formula  space group  method  formation energy per atom [eV per atom]
Cd2Zr  Fddd, orthorhombic  MACE-MPA-0 (machine-learned potential)  0.09